{"formula": "Sb2 Sn1 Te4", "case": "Ga_Sn center in a sheet, substituted fraction x = 1/4", "xc": "RPBE", "vacuum work function [eV]": 4.69}
{"formula": "calcite-type NiCO3", "case": "Zn_Ni center, substituted fraction x = 1/8", "xc": "HSEsol", "theoretical largest spacing between adjacent energy levels near the Fermi level [eV]": 5.014, "theoretical electronic gap between occupied and empty levels [eV]": 5.014, "total spin moment per cell [μ_B]": 2, "largest atomic spin magnetic moment [μ_B]": 1.735}
{"formula": "C2 Hf1 Zr1", "sg": "P4/mmm, no. 123", "xc": "DFT-LDA", "DOS within ~0.2 eV of E_F [states/eV per atom]": 0.141}
{"formula": "wurtzite GaN", "sg": "P63mc, no. 186", "case": "neutral N_Ga center, in the gallium-rich limit, using a cell of 36 atoms", "xc": "DFT (PBEsol)", "defect formation energy [eV]": 8.70}
{"formula": "Ag", "sg": "Fm-3m, no. 225", "case": "(001) surface plane, 8.0 Å slab", "xc": "DFT (PBEsol)", "DOS within ~0.2 eV of E_F [states/eV per atom]": 0.263}
{"formula": "Al3 C3 Sc1", "sg": "P63/mmc, no. 194", "case": "neutral Va_C center (3-fold site), pure-element reservoirs, 56-atom supercell", "xc": "DFT (PBE)", "remark": "doubtful", "defect formation energy [eV]": 1.61}
{"formula": "S2 Se1 Ti3", "sg": "Cm, no. 8", "case": "(010) surface plane, 9.8 Å slab", "xc": "DFT (PBEsol)", "vacuum work function [eV]": 3.71}
{"formula": "beta-Si3N4", "case": "(0001) surface plane, 5.9 Å slab", "xc": "DFT (PBE)", "EA [eV]": 3.91, "expt.": "Si3N4 (amorphous): electron affinity = 2.1 eV"}
{"formula": "N5 Ta2 Ti2 Zr1", "sg": "Immm, no. 71", "xc": "SCAN", "remark": "doubtful: it includes the strain energy of another functional's geometry", "formation energy per atom [eV atom⁻¹]": -1.56}
{"formula": "Ba2Ta2O7", "sg": "Imma", "case": "neutral Cu interstitial, 44-atom cell", "xc": "DFT (PBE)", "theoretical largest spacing between adjacent energy levels near the Fermi level [eV]": 1.571, "theoretical electronic gap between occupied and empty levels [eV]": 0.000}
{"formula": "rock-salt BaS", "xc": "DFT (PBE)", "remark": "doubtful: it includes the strain energy of another functional's geometry", "formation energy per atom [eV atom⁻¹]": -2.07, "expt.": "formation enthalpy = -443.5 kJ/mol (NaCl type, 298 K)"}
{"formula": "Pt3 S2 Se4", "case": "two-dimensional structure", "xc": "DFT (PBEsol)", "EA [eV]": 4.43}